| compound | symmetry | functional | ρ(300 K) [micro-ohm cm] |
|---|---|---|---|
| Hf4AlSiC2 | P-6m2 | PBEsol | 25.4 |
| Ti2RhAl5 | Cmmm | PBEsol | 22.5 |
| rhombohedral BaCu2In | R-3m | PBEsol | 26.8 |
| W5TaAl2 | P-4m2 | PBEsol | 26.3 |